{"compound": "In₀.₁₈₇₅Ga₀.₈₁₂₅As₀.₈₁₂₅P₀.₁₈₇₅/AlAs interface on a (001) GaAs substrate", "method": "HSE06 + spin-orbit coupling", "electron barrier from the first layer into the second [eV]": 0.192, "hole barrier from the first layer into the second [eV]": 0.548, "calculated first layer's gap [eV]": 1.232, "calculated second layer's gap [eV]": 1.971}
{"compound": "Pm3̄m YAg(110) deposited on P6̄m2 InSe(0001)", "method": "r2SCAN+rVV10", "shortest distance across [Å]": 2.66, "interface dipole [eV]": -1.92}
{"compound": "CrSi on ZnO(0001)", "method": "r²SCAN", "interface energy [J/m²]": 0.87}
{"compound": "TaCr₂/AlGaN₂(0001̄) Schottky contact", "method": "r²SCAN", "interface energy [J/m²]": 1.54}
{"compound": "Ru₂B₃/GaN(0001̄) Schottky contact", "method": "r2SCAN with HSE06 band edges", "remark": "this method failed its lab check", "electron barrier [eV]": 0.32, "hole barrier [eV]": 2.83}
{"compound": "single-layer BiOBr/TiS₂", "method": "r2SCAN+rVV10 with HSE06 band edges", "remark": "this method failed a lab check: a barrier's change between two contacts, against spectra", "hole barrier [eV]": 2.062}
{"compound": "La2Sb on GaAs(001)", "method": "r2SCAN with HSE06 band edges", "remark": "this method failed its lab check", "electron barrier [eV]": -0.17, "hole barrier [eV]": 1.39}
{"compound": "Se in place of Si at the interface of Y3Si5(0001) on Si(111)", "system": "1.3×10¹⁴ per cm²", "method": "r²SCAN", "remark": "a lone dopant may differ; an idealized interface; this method failed its lab check", "segregation energy (from the interior of Si) [eV]": -1.66, "segregation energy (from the interior of Y3Si5) [eV]": 0.99, "partition energy (inside Y3Si5 less inside Si) [eV]": -2.66, "shift of the electron barrier (doped less clean) [eV]": -0.04}
{"compound": "a-Si₀.₈Nb₀.₂O₂.₁/SiGe₃ stack", "method": "dielectric-dependent PBE0", "remark": "a learned potential made the glass; this method failed its lab check", "calculated insulator gap [eV]": 7.524}
{"compound": "Ta(110) on La2O3(0001) (A-type sesquioxide structure)", "method": "r2SCAN+rVV10", "remark": "this method failed a lab check: a work of adhesion's change between two substrates", "work of separation [J/m²]": 1.65, "work of adhesion (at most twice the metal's surface energy) [J/m²]": 1.65, "contact angle [degrees]": 115}
{"compound": "crystalline Zr3TaN4 on amorphous ZrO2 with 4.5 O/nm² between them", "method": "r²SCAN", "remark": "a learned potential made the glass", "work function of the parted electrode [eV]": 5.613}
{"compound": "film of largely disordered HfRu on a-HfSiO₄, with 4.5 O/nm² at the interface", "method": "r2SCAN with HSE06 band edges", "remark": "a learned potential made the glass; doubtful", "hole barrier [eV]": 4.512}
{"compound": "PtTeSe/SiH heterobilayer", "method": "HSE06 with r2SCAN's spin-orbit shift", "calculated lower sheet's gap [eV]": 2.907, "calculated upper sheet's gap [eV]": 1.131}
{"compound": "P6̄m2 WC(112̄0) deposited on Pnma SrZnO₂(001)", "method": "r2SCAN+rVV10", "shortest distance across [Å]": 1.90, "interface dipole [eV]": 1.50}
{"compound": "film of crystalline MoScN₂ on a-Al₂O₃, with 2 O/nm² at the interface", "method": "r²SCAN", "remark": "a learned potential made the glass", "work function of the parted electrode [eV]": 4.576, "unrelaxed work of separation [J/m²]": 3.078}
{"compound": "film of crystalline Mo₃ZrC₄ on a-ZrO₂, with 7 O/nm² at the interface", "method": "r²SCAN", "remark": "a learned potential made the glass", "work function of the parted electrode [eV]": 5.350}